| Compound | Symmetry | Case | Method | Remark | Result |
|---|---|---|---|---|---|
| tetragonal Mg5Ag4Zn(101) surface | P4/mmm, #123 | thickness t = 9.8 Å | r2SCAN+rVV10 | - | surface formation energy 1.27 J/m2 |
| monoclinic Cd2Hg2MgZn5Se10 | Pm, #6 | - | HSE06 | doubtful: it includes the strain energy of another functional's geometry | enthalpy of mixing ΔH_mix from the R3m end members CdHgZn3Se5 and CdHgMg3Se5 2.616 meV per atom |
| tetragonal Ti2RhPtCu2Al2 | P-4m2, #115 | Ag atom occupying a Pt lattice site (AgPt), 1-in-4 replacement | HSEsol | - | DOS within ~0.4 eV of E_F 0.390 states/eV per atom |
| orthorhombic Zr3TiNb2Sn2Pb | Amm2, #38 | - | PBEsol | - | DOS within ~0.4 eV of E_F 0.932 states/eV per atom; enthalpy of mixing ΔH_mix from the P-62m end members Zr3Ti3Sn2Pb and Zr3Nb3Sn2Pb -13.75 meV per atom |
| tetragonal HfNi2Si2 | I4/mmm, #139 | Ru atom occupying a Hf lattice site (RuHf), 1-in-5 replacement | HSE06 | - | DOS within ~0.4 eV of E_F 0.352 states/eV per atom |
| trigonal Ta3Nb3W2C4 | P3m1, #156 | B atom occupying a C lattice site (BC) (next to 3 Nb and 3 W), 1-in-16 replacement | BEEF-vdW | doubtful: it includes the strain energy of another functional's geometry | substitution energy 0.09 eV |
| trigonal NaFeO6I(11-20) surface | P312, #149 | thickness t = 7.5 Å | PBEsol+U | doubtful: it includes the strain energy of another functional's geometry | surface formation energy 0.78 J/m2 |
| monoclinic SnGeS2Se2 | Cm, #8 | two-dimensional structure, 1L | PBEsol+D3(BJ) | doubtful | conduction band minimum below the vacuum level 5.41 eV |
| tetragonal MgAg2SiSe4 | I-42m, #121 | B atom occupying a Si lattice site (BSi), 1-in-4 replacement | PBEsol | - | theoretical largest E_g near the Fermi energy 0.693 eV; theoretical E_gap (HOMO-LUMO) 0.000 eV |
| tetragonal FeIr4Co3 | I4/mmm, #139 | neutral antisite Ir on the Co sublattice (IrCo) (next to 4 Fe and 8 Ir), 32-atom supercell | r2SCAN | - | DOS within ~0.4 eV of E_F 1.159 states/eV per atom; spin polarization around the Fermi energy -5.40 %; total magnetization of the cell 39.34 μ_B; maximum local spin moment 3.158 μ_B |
| orthorhombic NbNiGe | Pnma, #62 | - | optB86b-vdW | - | DOS within ~0.4 eV of E_F 0.625 states/eV per atom |
| rhombohedral CaZrP2(11-20) surface | R3m, #160 | thickness t = 9.4 Å | optB86b-vdW | - | conduction band minimum below the vacuum level 4.06 eV |
| monoclinic Rb3KZn2Ge2 | Pm, #6 | Sr atom occupying a Rb lattice site (SrRb) (site 3 of 3), 1-in-12 replacement | PBEsol | - | substitution energy -0.20 eV |
| Pd4Al | P213 | - | r2SCAN | - | DOS within ~0.4 eV of E_F 0.612 states/eV per atom |
| stannite Cu2ZnSnSe4 | - | W atom occupying a Cu lattice site (WCu), 1-in-8 replacement | HSE06 | doubtful: it includes the strain energy of another functional's geometry | substitution energy 4.14 eV |
| tetragonal Mg4YPt2 | P4_2/mnm, #136 | Ag atom occupying a Mg lattice site (AgMg), 1-in-32 replacement | r2SCAN | - | substitution energy 0.34 eV |
| hexagonal Ca6NiAs2 | P-62m, #189 | neutral Ca-site vacancy (VCa) (11-fold site), 27-site supercell, all Δμ = 0 relative to the elemental phases | r2SCAN+rVV10 | - | formation enthalpy 0.94 eV |
| monoclinic Hg7ZnAsTe7 | Cm, #8 | widely separated impurity pair | HSE06 | - | theoretical E_gap (HOMO-LUMO) 0.000 eV |
| hexagonal Nb2W5C2N5 | P-6m2, #187 | - | MACE-MPA-0 (machine-learned potential) | - | G_H 158.5 GPa; E_Hill 418.8 GPa; elastic stiffness c11 635.2 GPa; elastic stiffness c12 283.7 GPa; elastic stiffness c13 234.8 GPa; elastic stiffness c33 742.9 GPa |
| trigonal Ga3AlAs4 | P3m1, #156 | Si atom occupying an As lattice site (SiAs) (site 1 of 4), 1-in-16 replacement | PBEsol | - | substitution energy 1.32 eV |
| Sr4RhAg | C2/c | - | PBEsol | - | average volume per atom 33.6 Å³ per atom |
| tetragonal MgZn3S4 | I-42m, #121 | Sb atom occupying a S lattice site (SbS), 1-in-16 replacement | mBJ | doubtful | total magnetization of the cell 1 μ_B; maximum local spin moment 0.304 μ_B |
| monoclinic CaAlSiO4F | C2/c, #15 | - | PBE0 | - | theoretical band gap 7.99 eV |
| tetragonal Ti4NbGe3(101) surface | I4/mcm, #140 | thickness t = 11.3 Å | HISS | - | work function 3.81 eV |